| Compound | Space group | Case | Theory | Remark | Result | measured |
|---|---|---|---|---|---|---|
| niobium hemicarbide | P-3m1 | - | PBE | - | cell length a 3.136 Å; cell parameter along the c axis 4.986 Å; density ρ 7.738 g/cm^3; mean nearest-neighbour distance 2.197 Å; shortest interatomic distance d$_{min}$ 2.197 Å | a = 3.128, c = 4.974 Å (Mo2C type, pseudohexagonal), density = 7.85 g/cm³ (Mo2C type, x-ray) |
| W2MoS3Se3 | - | I substituting for Se (site 3 of 3) in a sheet, 16.7% I | PBE | doubtful | workfunction 3.62 eV | - |